Computed values

A (010)-oriented surface of Al5Cu3Ir (Imm2, no. 44) (thickness t = 19.5 Å) was studied in GGA-PBE, where its work function φ equals 4.34 eV. A (110)-oriented surface of zincblende GdO (thickness t = 5.7 Å) was studied in r²SCAN (remark: not the ground state), where its work function φ equals 3.01 eV. Within GGA-PBE, a (110)-oriented surface of CoFeTaSc (P4mm, no. 99) (thickness t = 6.5 Å) is found to have a work function φ of 4.13 eV. A (10-10)-oriented surface of hcp Ru (P6_3/mmc, no. 194) (thickness t = 9.4 Å) was studied in GGA-PBE, where its work function φ equals 4.75 eV. When it is measured, the work function is 4.6 eV (single crystal, (10-10) face, recommended from several methods). The (010) surface of La2HgPbSi2 (Imm2) (9.1 Å film) was studied in rev-vdW-DF2, where its work function φ equals 3.45 eV. A (110)-oriented surface of ordered Cs0.5Rb0.5 (Pm-3m, no. 221) (thickness t = 8.1 Å) was studied in GGA-PBE, where its work function φ equals 2.11 eV. A sheet of TaScS6 (Pm, no. 6) (layer number N = 1) was studied in optB88-vdW (remark: doubtful), where its work function φ equals 4.38 eV. Within GGA-PBEsol, a (11-20)-oriented surface of Bi4Te2Se (R-3m, no. 166) (thickness t = 6.6 Å) is found to have a work function φ of 4.31 eV. Within GGA-PBE, a (010)-oriented surface of SnSi2CGe2 (Imm2, no. 44) (thickness t = 7.7 Å) is found to have a work function φ of 4.90 eV. Within r²SCAN, a (11-20)-oriented surface of β-MoB2 (R-3m, no. 166) (thickness t = 4.5 Å) is found to have a work function φ of 4.92 eV. A (10-10)-oriented surface of ZrN (P6_3/mmc, no. 194) (thickness t = 5.5 Å) was studied in GGA-PBEsol, where its work function φ equals 3.48 eV. Experimentally, ZrN (Fm-3m) has a work function of 3.9 eV. A (100) film of SnO2 (about 12 Å thick, with selenium in place of the outermost oxygen) was studied in HSE (remark: doubtful: this k-mesh is coarse for a metal), where its work function φ equals 4.85 eV.